Calculated properties

r2SCAN run on NbWCN [P3m1], at 6 GPa finished: change in volume = -1.782 %